With r2SCAN meta-GGA, we obtain for tetragonal Mg5CrNi2O8 in P4/mmm, #123 an electronic DOS in a window of about ±0.4 eV centered on the Fermi energy of 0.147 states/eV per atom, a spin polarization near EF of -53.79 %, a G_Hill of 103.2 GPa, a VRH-averaged elastic modulus E of 260.2 GPa, an elastic constant C11 of 272.6 GPa and an elastic constant C12 of 151.1 GPa. Calculations on tetragonal Gd3HfO in P-4m2, #115 with DFT (PBEsol) yield an electronic DOS in a window of about ±0.4 eV centered on the Fermi energy of 1.028 states/eV per atom, a G_Hill of 43.53 GPa, a VRH-averaged elastic modulus E of 110.9 GPa, an elastic constant C11 of 124.2 GPa, an elastic constant C12 of 59.75 GPa and an elastic constant C13 of 60.80 GPa.